Calculated properties

ωB97M-V//ωB97X-D3(BJ) run on gas-phase dissociation SnH2Me2⁺ → SnHMe2⁺ + H (remark: not checked against measurements) finished: dissociation energy at 0 K = 0.74 eV
r²SCAN run on α-alumina, mercury-for-aluminum substitution (Hg_Al), charge state -1 (remark: such values missed their lab check) finished: initial-state O 1s binding-energy shift from the perfect crystal (mean over 3 atoms 2.1 Å from the defect's centre) = -0.48 eV, initial-state O 1s binding-energy shift from the perfect crystal (mean over 3 atoms 2.5 Å from the defect's centre) = -1.05 eV, initial-state O 1s binding-energy shift from the perfect crystal (mean over 3 atoms 3.0 Å from the defect's centre) = -0.18 eV, initial-state O 1s binding-energy shift from the perfect crystal (mean over 3 atoms 4.2 Å from the defect's centre) = -0.64 eV, initial-state O 1s binding-energy shift from the perfect crystal (one atom 4.3 Å from the defect's centre) = -0.52 eV
r2SCAN+rVV10 run on WF6(ads) on bare monoclinic-phase HfO2(001), molecular adsorbate, areal density 0.95 nm⁻² (remark: the surface is metastable, as it has a lower form; at best metastable, as a reacted form is lower in r2SCAN+rVV10; a bond of the surface opens) finished: shortest bond from adsorbate F to surface Hf = 2.13 Å, shortest bond from adsorbate W to surface O = 1.72 Å, largest change in W-F bond length on adsorption = 0.313 Å
r2SCAN+rVV10//rev-vdW-DF2 run on cyclo-CCCCH(O)CH adsorbed on Ru(10-15) (remark: the same calculation in rev-vdW-DF2 missed its lab check) finished: formation energy (against H2O(g), CH4(g) and H2(g)) = 6.31 eV
r²SCAN run on orthorhombic LuNiC2 [Amm2] (remark: not checked against measurements; the lattice has imaginary phonons at 295 K in one or more functionals) finished: share of the projected density of states at the Fermi level (Lu s orbitals) = 2 %, share of the projected density of states at the Fermi level (Lu p orbitals) = 1 %, share of the projected density of states at the Fermi level (Lu d orbitals) = 36 %, share of the projected density of states at the Fermi level (Ni p orbitals) = 2 %, share of the projected density of states at the Fermi level (Ni d orbitals) = 29 %, share of the projected density of states at the Fermi level (C s orbitals) = 1 %
r2SCAN-D4//ωB97X-D3(BJ) run on gas-phase ion-pair formation e⁻ + ZrCp → Zr⁺ + Cp⁻ + e⁻ (remark: not checked against measurements; a ground state's spin is unsure; an atom's spin-orbit lowering may be too small) finished: thermochemical threshold energy at 0 K = 8.96 eV
r2SCAN-D4/SMD//B3LYP-D4 run on the aqueous cleavage of the Si-Cl bond of SiCl2(OH)-Cl by water (helped by HF), 3 further explicit waters, etchant at 1 mol/L, associative path (remark: this method missed its lab check) finished: Gibbs energy of the reactant complex relative to the separated reactants (25 °C) = 12.7 kJ/mol, Gibbs energy of the first transition state relative to the separated reactants (Si-O forms and H transfer, 25 °C) = 43.7 kJ/mol, Gibbs energy of the first intermediate relative to the separated reactants (adduct, 25 °C) = 27.1 kJ/mol, Gibbs energy of the second transition state relative to the separated reactants (2 H transfers, 25 °C) = 23.6 kJ/mol, Gibbs energy of the second intermediate relative to the separated reactants (adduct, 25 °C) = 10.7 kJ/mol, Gibbs energy of the third transition state relative to the separated reactants (Si-Cl breaks and H transfer, 25 °C) = 24.0 kJ/mol
rev-vdW-DF2//r2SCAN+rVV10 run on HfCp2Me2 adsorbed on Si(100)-(2×1), with one Cl on each dimer atom, molecular adsorbate, areal density 0.85 nm⁻² (remark: not checked against measurements; at best metastable, as a reacted form is lower in r2SCAN+rVV10) finished: adsorption energy (negative if bound) = -0.46 eV
ωB97M-V//PBE0-D3(BJ) in PySCF run on the gas-phase reaction InH3 + H2S → InH2(SH) + H2 (remark: not checked against measurements; the barrier from the reactants' complex may be much higher) finished: activation enthalpy at 298 K (one step, from separated reactants) = 39.0 kJ/mol
ωB97M-V//ωB97X-D3(BJ) run on gaseous CrF4, name: chromium tetrafluoride finished: Cr 3d share of the orbital emptied by vertical ionization = 58 %, F 2p share of the orbital emptied by vertical ionization = 35 %, share of the orbital emptied by vertical ionization that lies outside the free atoms' occupied shells = 7 %, root-mean-square radius of the orbital emptied by vertical ionization = 1.1 Å
LAK on r2SCAN geometries run on Ga2O3 (amorphous), Ga atom (bonded to 5 O; 3.58 Å from the defect) at an O vacancy holding one H (charge +1; as H on metal; the missing O was bonded to 3 Ga; nearest metals Ga at 1.7 Å, Ga at 2.5 Å, Ga at 2.6 Å, Ga at 3.6 Å and Ga at 3.6 Å) (remark: such values missed their lab check; a learned potential made the glass; includes a lasting rearrangement of the glass) finished: quadrupole coupling C_Q of ⁷¹Ga = -17.1 MHz
transition-state theory on optB88-vdW//r2SCAN+rVV10 run on amorphous Si3N4 surface with 4.3 NH2 nm⁻² and 4.3 NH nm⁻², H2O adsorbed on a full inhibitor layer of methanesulfonic acid (bound by MeSO3H + NH2* → CH3SO3* + NH3; 3.4 per nm²), A = 1.16 nm² per cell (remark: r2SCAN+rVV10 missed its lab check on layers' densities and losses; one patch of a glass that a learned potential made; the slab has a lower form) finished: Arrhenius activation energy of molecular desorption (250 °C) = 0.50 eV, log10 of the rate constant of molecular desorption in s⁻¹ (150 °C) = 9.6, log10 of the rate constant of molecular desorption in s⁻¹ (250 °C) = 10.7, log10 of the rate constant of molecular desorption in s⁻¹ (350 °C) = 11.5, log10 of the rate constant of molecular desorption in s⁻¹ (450 °C) = 12.0